Simulation summary

the product complex of the gas-phase silylation Al(N(CH3)2)3 + Si2H6 → Al(N(CH3)2)2(SiH3) + SiH3N(CH3)2, singlet
functional: PBE0-D3(BJ)//ωB97X-D3(BJ)
remark: not checked against measurements
enthalpy at 298 K relative to the separated reactants: -67.6 kJ/mol

tetragonal (P42/nmc) Hf0.5Zr0.5O2 with Ho on 12.5% of the cation sites and compensating vacancies on 3.12% of the O sites, stress-free, one quasi-random Hf14Zr14Ho4O62 cell
functional: r²SCAN
remark: not checked against measurements
shortest edge of the pseudocubic cell: 5.122 Å
middle edge of the pseudocubic cell: 5.125 Å
longest edge of the pseudocubic cell: 5.174 Å

non-crystalline In–Ga–Zn oxide with [In]:[Ga]:[Zn] = 1:2:1, O atom (of a hydroxyl; neighbours Ga at 1.93 Å (which has 5 O), Ga at 1.94 Å (4 O); H at 0.970 Å; 0.97 Å from the defect) at interstitial H (charge +1; as a hydroxyl; nearest metals Ga at 2.5 Å, Ga at 2.5 Å, Zn at 2.9 Å, In at 3.0 Å and In at 3.9 Å), 1 eV broadening, energy scale calibrated to ZnO's measured peak
functional: r²SCAN with half a core hole
remark: not checked against measurements; a learned potential made the glass
peak cross-section of the O K-edge absorption (1st of 2 peaks): 0.93 Mb
peak cross-section of the O K-edge absorption (2nd of 2 peaks): 1.75 Mb

N on O's site with added H near the interface of amorphous Al2O3 on amorphous InGaZn4O7, 6.4 Å into the amorphous InGaZn4O7 from interface 1
functional: TASK
remark: one site in one model; shallow levels aren't counted; includes a wider rearrangement of the stack; a more oxidized form may be more stable
stable charge with the Fermi level at the VBM of amorphous InGaZn4O7: 6 e

Zn at the fcc Cu Σ13(431)[1̄11] STGB, 1.02 solute atoms per nm²
functional: PBEsol
remark: the same calculation in r2SCAN missed its lab check
segregation energy from its most stable site in bulk Cu (negative if bound) (most stable site): -0.20 eV

bond cleavage in CH₃CH₂OH* yielding CH₃CH₂O* and H* on the (111) facet of Ir after preadsorption of 1.9 C5H4Et per nm², 1.61 nm² cell
functional: harmonic transition-state theory on rev-vdW-DF2
remark: this method missed its lab check on clean surfaces' barriers
log10 of the forward rate constant in s⁻¹ (200 °C): 5.7
log10 of the forward rate constant in s⁻¹ (300 °C): 6.7
log10 of the forward rate constant in s⁻¹ (400 °C): 7.4
log10 of the backward rate constant in s⁻¹ (300 °C, per site at unit coverages): 8.8

monolayer TaOFCl (NbOI₂ type, ordered Cl/F bridges, metals paired across the chlorine bridges), relaxed from a polar start
functional: HSE06 on r²SCAN+rVV10 geometries
remark: not checked against measurements; it has no polar well
valence band maximum relative to the vacuum above (at X): -6.044 eV
conduction band minimum relative to the vacuum above (at Y): -4.253 eV

gas-phase protolysis Pt(MeCp)(CH3)3 + PH3 → Pt(MeCp)(CH3)2(PH2) + CH4
functional: ωB97X-D3(BJ)
Pt-P distance (new bond in the first product): 2.30 Å
Pt-P Mayer bond order (new bond in the first product): 0.96
Hirshfeld charge on the Pt in the first product: 0.44 e
H-C distance (new bond in the second product): 1.10 Å
H-C Mayer bond order (new bond in the second product): 1.00

surface reaction Mo(PF₃)₆(ads) → Mo(PF₃)₅(ads) + PF₃(ads) on NH-covered Mo(110) (6.8 NH per nm²), 1.75 nm² cell
functional: harmonic transition-state theory on optB88-vdW//rev-vdW-DF2
remark: the same calculation in rev-vdW-DF2 missed its lab check on clean surfaces' barriers; only an estimate, as no saddle converged; may be too fast, as any rise to the separated fragments isn't counted
log10 of the forward rate constant in s⁻¹ (200 °C): 3.1
log10 of the forward rate constant in s⁻¹ (300 °C): 4.8
log10 of the forward rate constant in s⁻¹ (400 °C): 6.0
log10 of the reaction probability per collision from the gas (300 °C, if the layer doesn't block it): -6.8

monoclinic P21/c HfO₂ with 12.5% cation-site Ho doping and 3.12% of O sites vacant for charge compensation, stress-free, one quasi-random Hf28Ho4O62 cell
functional: HSE06
remark: not checked against measurements; 4f levels left out
calculated band gap (counting any defect levels): 5.31 eV

the reaction Ni(tmeda)Cl* → NiCl* + tmeda* on Al-terminated NiAl(100), tmeda: tetramethylethylenediamine
functional: rev-vdW-DF2
remark: this method puts whole depositions too far uphill
reaction energy (each species adsorbed separately): 0.17 eV

O vacancy with added H near the interface of SiO2 on the polar faces of 4H-SiC (model 3), 0.8 Å into the amorphous SiO2 from interface 1, the Si face, (0001), of 4H-SiC against SiO2
functional: r²SCAN
remark: one site in one model; not checked against measurements
passivation reaction energy (negative if exothermic) exchanging atoms with H2 molecules (Fermi level at mid-gap of 4H-SiC): 0.74 eV

amorphous Ta₂O₅ surface with OH at an areal density of 4.7 nm⁻², surface O atom (bonded to 2 H and Ta; donating an H bond to O; 2.1 Å below the adsorbate-free surface's top heavy atom) beside reacted acetic acid (split into C2H3O2 (on Ta) and H (on O)), coverage 0.79 per nm²
functional: HSE06 ΔSCF on r²SCAN+rVV10 geometries
remark: its lab check passed, but had no case like this; one small patch, and a learned potential made the glass; the surface is metastable, as it has a lower form; other products may be lower
core-level O 1s binding energy (from the vacuum level of the adsorbate-free surface, calibrated to one measured line): 538.12 eV
core-level O 1s binding-energy shift (relative to the substrate's own line): 2.80 eV

displacement of 2 H₂O from aqueous [Ga(H₂O)₆]³⁺ by one C₁₀H₈N₂ to form [Ga(C₁₀H₈N₂)(H₂O)₄]³⁺, ligand, in any protonation state: 2,2′-bipyridine
functional: PBE0-D3(BJ)/SMD//B3LYP-D4 with no outer waters
remark: the same calculation in ωB97M-V/SMD missed its lab check; the method's mean absolute error on like measurements is 10.0 log units
log10 of the binding constant at 25 °C: 15.5

aqueous species Cu(C₆H₄N₃)₂⁻, linear, singlet, ligand bound by 2 ring N; ligand, in any protonation state: benzotriazole
functional: ωB97M-V/SMD//B3LYP-D4 with 12 explicit outer waters
total intrinsic atomic orbital charge on the outer waters: -0.37 e

Cd-doped InAlP₂ (P-4m2, 6.25% of In sites substituted, 6.8×10²⁰ cm⁻³), ordered alloy, periodic array of neutral dopants, at the undoped r2SCAN lattice, no spin-orbit coupling
functional: r²SCAN
remark: the same calculation in HSE06 missed its lab check
optical effective mass along c (undoped host with as many holes in rigid bands): 0.747 m_e
optical effective mass perpendicular to c (undoped host with as many holes in rigid bands): 0.625 m_e

MoSi₂ (molybdenum silicide) in I4/mmm, silicon-on-molybdenum-site plus molybdenum monovacancy pair
functional: r²SCAN
remark: not checked against measurements; a lower path may exist
migration volume (in the basal plane): 8.7 Å³
Vineyard attempt frequency (in the basal plane): 68 THz
magnitude of the saddle's imaginary frequency (in the basal plane): 2.8 THz

(100) ScF₃ at the fivefold site, ligand transfer F* + SiHCl(CH3)2 → Cl* + SiHF(CH3)2, which hands Cl to a top Sc atom (originally bonded to 5 F), 1.62 nm² cell
functional: rev-vdW-DF2//r²SCAN+rVV10
remark: r2SCAN+rVV10 missed its lab check on barriers; a lower path may exist
activation barrier (from the adsorbed state): 0.72 eV
transition-state energy (relative to the separated reactants): -0.12 eV
reverse barrier (from the adsorbed products): 0.68 eV

amorphous GaZnO_x (Ga/Zn = 1/2), O atom (bonded to 2 Ga and 2 Zn; 3.77 Å from the defect) at an O vacancy (charge +2; the missing O was bonded to 1 Ga and 3 Zn; nearest metals Zn at 2.1 Å, Ga at 2.3 Å, Zn at 2.5 Å, Zn at 2.7 Å and Zn at 2.9 Å)
functional: r²SCAN
remark: not checked against measurements; a learned potential made the glass; includes a lasting rearrangement of the glass; without the cell's charged background, about 0.2 eV higher per unit of positive charge; with the core hole its sign may differ
initial-state O 1s binding-energy shift (relative to its element's mean in the defect-free film): 0.05 eV
initial-state O 1s binding-energy shift (relative to the same atom without the defect): 0.21 eV

amorphous In-Ga oxide (In:Ga = 1:1), Ga atom (neighbours O at 1.80, 1.83, 1.84 and 2.00 Å; nearest metal Ga at 2.77 Å; 2.45 Å from the defect) at an O vacancy (charge +2; the missing O was bonded to 1 In and 2 Ga; nearest metals In at 2.2 Å, Ga at 2.4 Å, Ga at 2.8 Å, In at 2.9 Å and In at 3.4 Å)
functional: r²SCAN
remark: not checked against measurements; a learned potential made the glass; includes a lasting rearrangement of the glass; without the cell's charged background, about 0.2 eV higher per unit of positive charge; with the core hole its sign may differ
initial-state Ga 1s binding-energy shift (relative to its element's mean in the defect-free film): 0.43 eV
initial-state Ga 1s binding-energy shift (relative to the same atom without the defect): 0.41 eV

Ba/W co-substituted Pca2₁ HfO₂ (Ba on 6.25% of cation sites, W on 6.25% of cation sites), stress-free, one quasi-random Hf28Ba2W2O64 cell, single domain, axis 1 the long one and 3 along the polarization as counted from fluorite
functional: LDA
remark: not checked against measurements
elastic constant C11: 348 GPa
elastic constant C22: 373 GPa
elastic constant C33: 348 GPa
elastic constant C23: 142 GPa
elastic constant C13: 118 GPa
elastic constant C12: 151 GPa

unsupported AlN(110) film (NaCl structure, Fm-3m, 10 cation layers), 2×2 cell, with 2 HF taken up on each face per 46 Å² cell
functional: r²SCAN+rVV10
remark: not checked against measurements
surface energy (mean of both faces, relative to the crystal and free HF at 0 K): 0.82 J/m²
energy relative to the bulk wurtzite (P63mc) phase and free HF at 0 K: 407.1 meV per cation
energy of the crystal that it was cut from relative to the bulk wurtzite (P63mc) phase: 289.1 meV per cation
energy change from the bare film (per HF taken up, negative if favorable): -4.291 eV

solid Ga(iPr-guan)2H, molecular crystal, space group P21/c, 4 formula units per primitive cell, hypothetical packing copied from the Al analogue
functional: rev-vdW-DF2
remark: this method missed its lab check on differences between like compounds; this functional's sublimation energies depend on the pseudopotentials
static sublimation energy (no vibrations): 130.0 kJ/mol
sublimation enthalpy at 298 K (estimated as the static energy minus 2RT): 125.0 kJ/mol
energy to separate the crystal into unrelaxed molecules: 139.3 kJ/mol
energy change of a free molecule on relaxing from its shape in the crystal: -9.3 kJ/mol

V_O near the Al₂O₃/4H-SiC(0001) interface, 5.4 Å into the amorphous Al2O3 from interface 1, the Si face, (0001), of 4H-SiC against Al2O3, total charge +1, reaction: H in the O vacancy → the vacancy + H on a nearby anion
functional: HISS
remark: one path at one site in one model; the products have a lower arrangement; not checked against measurements
reverse barrier: 1.50 eV
reaction energy (final less initial state): 1.04 eV

pristine tantalum (110) substrate, O atom (in CO; bonded to C, and to 2 Ta of the surface) of the adsorbed product of the step W(CO)5* → W(CO)4* + CO* (earlier: W(CO)6 dissociates at its bond to CO), coverage 0.81 per nm²
functional: r²SCAN+rVV10
remark: the product may have lower forms
bond length O-C: 1.34 Å
shortest bond length O-Ta (to the surface): 2.18 Å
longest bond length O-Ta (to the surface): 2.21 Å
height above the adsorbate-free surface's top heavy atom: 1.7 Å

reaction AlH(CH3)2* → Al(CH3)2* + H* on Al-terminated θ-CuAl2(001) precovered with 2.2 Me-amd per nm², 1.83 nm² cell, Me-amd: N,N'-dimethylacetamidinate
functional: RPBE//rev-vdW-DF2
remark: this method puts whole depositions too far uphill; the layer has a lower arrangement that the search missed
reaction energy (each species adsorbed separately): 0.51 eV

abstraction Ti(CH₃)Cl₃(g) + SiH₃(g) → Ti(CH₃)Cl₂(g) + SiH₃Cl(g)
functional: ωB97X-D3(BJ)
reaction entropy at 298 K and 1 bar: 23.2 J/(mol K)
zero-point contribution to the reaction enthalpy: 5.4 kJ/mol

regular Si-O bond near the interface of HfO2/nitrided SiO2 on Si(001), 1.4 Å into the amorphous SiO2 from interface 2, the first interface of SiO2 with HfO2, total charge 0, reaction: Si-O + H2 → Si-H + H-O
functional: r²SCAN+rVV10 + transition-state theory with a kT/h prefactor
remark: one path at one site in one model; an end point may not be fully relaxed; not checked against measurements
log10 of the zero-point-corrected reverse rate per second (at 125 °C): 7.6
log10 of the zero-point-corrected reverse rate per second (at 400 °C): 10.0

nitrogen dangling bond with two N–Si back bonds near the interface between SiO₂ and Si₃N₄, 6.6 Å into the amorphous Si3N4 from interface 2, total charge 0, reaction: N-H → bare N + H on a nearby anion
functional: r²SCAN + harmonic transition-state theory
remark: one path at one site in one model; only H's modes are counted; no tunnelling; not checked against measurements
kinetic isotope effect on the forward rate, hydrogen over deuterium (at 125 °C): 3.3
kinetic isotope effect on the forward rate, hydrogen over deuterium (at 400 °C): 2.2

4H-SiC in P6₃mc, Be on the Si site adjacent to Ge on the Si site, 4H polytype, charge -1, spin 1/2, on the hexagonal site of Si and the hexagonal site of Si, about C1 symmetry, nucleus: C with 4 Si at 1.89 to 1.90 Å, 2.96 Å from the atom with the most spin
functional: r²SCAN on HSE06 geometries
remark: in a test radical the isotropic part was over 25% off the all-electron value
isotropic ¹³C hyperfine coupling a: 16.8 MHz
axial ¹³C hyperfine coupling b (A∥ = a + 2b): 7.99 MHz

gaseous ZnMe(SiMe3), name: methyl(trimethylsilyl)zinc
functional: CCSD(T)//ωB97X-D3(BJ)
remark: not checked against measurements
vertical ionization energy: 8.32 eV
adiabatic ionization energy: 7.78 eV

alpha-quartz SiO2 in P3221, vacancy of O next to a vacancy of O, net spin 0 μB at charge 0 and 1 μB at charge -1, in a metastable form at charge 0
functional: HISS
remark: such values missed their lab check
relaxation energy (charge 0, from the geometry of charge -1): 1.37 eV
Huang Rhys factor (charge 0, from the geometry of charge -1): 47
effective phonon energy (charge 0, along the 0/-1 configuration coordinate): 24 meV
relaxation energy (charge -1, from the geometry of charge 0): 1.46 eV
Huang Rhys factor (charge -1, from the geometry of charge 0): 46
effective phonon energy (charge -1, along the 0/-1 configuration coordinate): 26 meV